First-principles data

1. Bi3 La1 Te6 (P2_1/m, monoclinic): HSE06 computed energy gap 1.1 eV
2. Ca1 Ga2 Ge1 N4 (I-42m, tetragonal): G0W0 with spin-orbit coupling computed energy gap 3.0 eV
3. K1 Nb1 S2 (P6_3/mmc, hexagonal): HSE06 computed energy gap 1.3 eV
4. TiSiO4 (F-43m): GW (G₀W₀@r²SCAN) computed energy gap 7.4 eV
5. Ba1 Ge6 N8 (Imm2, orthorhombic): HSE06 computed energy gap 4.2 eV
6. Rb2AsS3 (C2/m): r²SCAN+rVV10 computed energy gap 2.3 eV
7. O3 Rb2 Sn2 (R-3m, rhombohedral): DD-r²SCANH with spin-orbit coupling computed energy gap 2.2 eV
8. F2 O6 P2 Zr1 (P-3m1, trigonal): HSE06+D3 computed energy gap 6.1 eV
9. Sr(N3)2 (Fddd): HSE06 computed energy gap 5.0 eV
10. Cu2MgGeTe4 (I-42m): HSE06 computed energy gap 0.9 eV
11. Ba2 O5 Se1 (Pnma, orthorhombic): HSE06 computed energy gap 4.5 eV
12. Hg1 Na2 Se2 (I4/mmm, tetragonal): HSE06 computed energy gap 2.0 eV
13. TiSn2O6 (P42/mnm): HSE06 computed energy gap 3.5 eV
14. As1 Cs4 H1 (C2/c, monoclinic): GW (G₀W₀@r²SCAN) computed energy gap 0.9 eV
15. CuBeGaSe3 (Cm): HSE06 computed energy gap 1.9 eV
16. Os1 P1 S1 (P2_1/c, monoclinic): r²SCAN+rVV10 computed energy gap 1.1 eV
17. PbSiF6 (lead hexafluorosilicate) (R-3, rhombohedral): HSE06 computed energy gap 7.4 eV
18. Br2 Cl2 Mo1 (Immm, orthorhombic): HSE06 computed energy gap 0.8 eV
19. cubic indium(III) oxide: GW (G₀W₀@r²SCAN) computed energy gap 2.9 eV; vs observed: band gap 2.8 eV (cubic, direct)
20. hexagonal antiperovskite Ba3SbN (P6_3/mmc, hexagonal): HSE06 computed energy gap 1.4 eV
21. zinc metagermanate ilmenite: DD-r²SCANH with spin-orbit coupling computed energy gap 5.6 eV
22. I1 O2 Ra1 Sb1 (Cmcm, orthorhombic): HSE06 computed energy gap 3.4 eV
23. defect chalcopyrite mercury gallium selenide: HSE06 computed energy gap 1.9 eV; vs observed: band gap 1.95 eV (defect chalcopyrite, 298 K)
24. Cl19 Li1 Nb6 (Pmma, orthorhombic): HSE06 computed energy gap 1.7 eV